Task: estimate the r²SCAN+rVV10 result for Na3MnPu2Se6 in C2/m.
Answer: size of the spin moment per manganese atom with spin-orbit interaction included 4.44 μ_B, size of the spin moment per plutonium atom with spin-orbit interaction included 4.35 μ_B and total spin moment (SOC included) 13.72 μB per formula unit

Q: What does r²SCAN+rVV10 give for Y₂CuSb₄ (yttrium copper antimonide) in P4̄m2?
A: The interband ε_2 at 0.5 eV is 27, the interband ε_2 at 0.75 eV is 19, the interband ε_2 at 1 eV is 22, the interband ε_2 at 1.25 eV is 21, the interband ε_2 at 1.5 eV is 12 and the interband ε_2 at 2 eV is 9.3.

Task: estimate the r²SCAN+U result for Sr₂NiIrO₆ (strontium nickel iridium oxide) in P1.
Answer: E_f -2.01 eV atom⁻¹

Q: What does DFT-r2SCAN give for ScTiAu₆ intermetallic in Pmm2?
A: The ρλ along the worst axis is 31.2 ×10⁻¹⁶ Ω m² and the current spin polarization is -19 %.

Q: What does DFT-r2SCAN give for Sr3Cu8Zn3 in Immm?
A: The real dielectric function ε_1(633 nm) is -11 and the imaginary part of the dielectric function at 633 nm is 9.8.

Task: estimate the DFT-r2SCAN result for cubic Laves phase uranium dialuminide.
Answer: G 25.9 GPa, Young's modulus E 70.3 GPa, Poisson ratio 0.36, crystal density 8.20 g/cm³, bulk modulus 81.2 GPa and A^U 5.6
Measurements on it find a density of 8.1 g/cm³ (293 K) and a bulk modulus of 83 GPa.

Task: estimate the DFT-r2SCAN result for Mn₂BiTe (manganese bismuth telluride) in P6̄m2.
Answer: total magnetic moment per atom 0.00 μB/atom

Task: estimate the DFT-HSE06 result for Sr₂CrSnO₆ (strontium chromium tin oxide) in P4/mmm.
Answer: calculated band gap 2.39 eV